Simulation summary

* cubic ZrRu(110) deposited on orthorhombic Si2N2O(010): r²SCAN+rVV10 (remark: this method failed a lab check: work of separation) work of separation 3.05 J/m²